cubic diamond (C), interstitial silicon (Si$_{i}$), charge -1, 1 unpaired electron, no free-carrier scattering
functional: PBEsol (partly with r2SCAN force constants) + T-matrix and Boltzmann transport
remark: the same calculation in r2SCAN missed its lab check on dopants that give free carriers; leaves out scattering by the defect's spin or reorientation; rough, as it's largely extrapolated to long waves; from a small supercell, whose images affect the defect strongly
lattice thermal conductivity at 300 K (1e21 defects/cm³): 154 W/(m K)

4H-CSi (P6$_3$mc, No. 186), substitutional cobalt on the carbon site (Co$_{C}$), 4H polytype, quasi-cubic (k) C site, charge +1, Co relaxed off the site, like an interstitial beside a vacancy, no free-carrier scattering, averaged over directions
functional: r2SCAN + T-matrix and Boltzmann transport
remark: this method missed its lab check on dopants that give free carriers; the defect's scattering is probably a little low
lattice thermal conductivity at 300 K (1e17 defects/cm³): 426 W/(m K)
lattice thermal conductivity at 300 K (1e18 defects/cm³): 406 W/(m K)
lattice thermal conductivity at 300 K (1e19 defects/cm³): 303 W/(m K)
lattice thermal conductivity at 300 K (1e20 defects/cm³): 134 W/(m K)

diamond cubic Si (Fd-3m), O on Si's site, charge -1, 1 unpaired electron, O relaxed off the site, like an interstitial beside a vacancy, no free-carrier scattering
functional: r2SCAN + T-matrix and Boltzmann transport
remark: this method missed its lab check on dopants that give free carriers; leaves out scattering by the defect's spin or reorientation; rough, as it's largely extrapolated to long waves
lattice thermal conductivity at 300 K (1e21 defects/cm³): 21.9 W/(m K)

GaInO$_4$Zn (R3m, No. 160), substitutional selenium on the oxygen site (Se$_{O}$), ordered model, (1 Ga + 3 Zn)-coordinated O site, neutral, 1e20 defects/cm³, averaged over directions
functional: PBEsol (partly with r2SCAN force constants) + T-matrix and Boltzmann transport
remark: the same calculation in r2SCAN missed its lab check; the real, disordered material conducts heat much less well
lattice thermal conductivity at 300 K (free paths limited by boundaries to 20 nm): 4.65 W/(m K)
lattice thermal conductivity at 300 K (free paths limited by boundaries to 100 nm): 7.51 W/(m K)
lattice thermal conductivity at 300 K (free paths limited by boundaries to 1000 nm): 12.3 W/(m K)